DFT results

Within hybrid DFT (HSE06), the AlBiO3(001) surface [#54] (19.6 Å film) is found to have an EA of 3.2 eV.

Within hybrid DFT (HSE06), the (010) surface of Ba2ZnAl2 [Immm] (10.3 Å film) is found to have a WF of 3.3 eV.

Within rMS-RPBEl, TiInCu3Se4 [#215] is found to have a mean atomic volume of 25 Å³/atom.

the In3Cu2RhMg3(10-10) surface [#189] (6.6 Å film) was studied in HISS, where its electronic density of states near the Fermi level (within about 0.2 eV) equals 0.332 states/eV per atom.

Fe2Ti3Zr6Hf3Se4 [#157] was studied in DFT-PBEsol, where its mean atomic volume equals 18 Å³/atom.

Within rVV10, SnInScF6 [#143] (remark: without LO-TO splitting) is found to have a highest-frequency Γ mode without LO–TO splitting of 477 cm-1.

An Y substitutional on Ba in AuPt2Ba6 [#162] (1 in 18) was studied in DFT (r2SCAN), where its electronic density of states near the Fermi level (within about 0.4 eV) equals 0.701 states/eV per atom.

Ni5Mn2Cr [#139] was studied in PET-OMat-S (machine-learned potential), where its mean atomic volume equals 12 Å³/atom.

A C substitutional on N (site 2 of 6) in NbTiZr4N6 [#156] (1 in 24) was studied in optPBE-vdW (remark: doubtful: it includes the strain energy of another functional's geometry), where its substitutional energy equals 1.5 eV.

Within DFT (r2SCAN), a Bi substitutional on Sn in SnNi3 [#139] (1 in 8) is found to have a unit cell dimension a of 3.769 Å, a cell length c of 7.143 Å, an average nearest-neighbor distance at the 12-coordinate dopant site of 2.654 Å and a change in average atomic volume of 0.946 %.

Within hybrid DFT (HSE06), a neutral O vacancy (site 4 of 4) in Na2SVO4F3 [P-1] (44-atom cell) is found to have a calculated ε(lowest unoccupied) − ε(highest occupied) of 3.194 eV, a net spin magnetic moment per cell of 8 μB and a max. atomic spin moment ms of 1.644 μB.

Within r2SCAN+SOC, TiNb5Ta2C6 [Amm2] (remark: doubtful: it includes the strain energy of another functional's geometry) is found to have a ΔH_mix relative to Ti3TaC3 (Cmcm) and Nb3TaC3 (Cmcm) of -7.670 meV/atom.

Within HSE06+D3(BJ), Sn3NbS8 [#12] is found to have a calculated Eg of 0.0 eV.

Within DFT (r2SCAN), a vanadium substitutional on Sn in SnNbS2Se2 [#164] (1 in 4) (remark: doubtful) is found to have a spin polarization near EF of 35.59 % and a net spin magnetic moment per cell of 3.602 μB.

Within DFT (r2SCAN), VTiS2 [#162] is found to have an E_form of -1.3 eV/atom.

A sheet of Ga2TeSe [P3m1] (1 layer) was studied in MS2 (remark: doubtful: the run may have ended in a false, metastable or unconverged electronic or spin state), where its ionization energy equals 5.3 eV.